Within HSE06 on r²SCAN geometries, InAs (F-43m) with C on 3.12% of the As sites (5.6×10²⁰ cm⁻³) (periodic array of neutral dopants, at the undoped r2SCAN+rVV10 lattice, no spin-orbit coupling) (remark: not checked against measurements) is found to have an rms hole–defect scattering matrix element of the dopant multiplied by supercell volume Ω, for q = 0.52 Å⁻¹ at 0.24 eV from the valence band maximum of 47 eV Å³. Within LAK on r²SCAN geometries, Zn-substituted GaN (P63mc, Ga-site dopant fraction 2.08%, dopant density 9.2×10²⁰ cm⁻³) (periodic array of neutral dopants, at the undoped r2SCAN lattice, no spin-orbit coupling) (remark: not checked against measurements) is found to have an rms hole–defect scattering matrix element of the dopant multiplied by supercell volume Ω, for q = 0.61 Å⁻¹ at 0.17 eV from the valence band maximum of 59 eV Å³. Within TASK on r²SCAN+rVV10 geometries, 2H-MoS2 (P63/mmc) substitutionally doped with phosphorus to 7.7×10²⁰ cm⁻³ (2.08% of the sulfur sites) (bulk layered crystal, periodic array of neutral dopants, at the undoped r2SCAN+rVV10 lattice, no spin-orbit coupling) (remark: not checked against measurements) is found to have an rms hole–defect scattering matrix element of the dopant multiplied by supercell volume Ω, for q = 0.66 Å⁻¹ at 0.62 eV from the valence band maximum of 110 eV Å³. diamond-structure Si (Fd-3m) in which Al replaces 1.85% of the atoms (N_Al = 9.2×10²⁰ cm⁻³) (periodic array of neutral dopants, at the undoped r2SCAN lattice, no spin-orbit coupling) was studied in TASK on r²SCAN geometries (remark: not checked against measurements), where its rms hole–defect scattering matrix element of the dopant multiplied by supercell volume Ω, for q = 0.67 Å⁻¹ at 0.38 eV from the valence band maximum equals 43 eV Å³.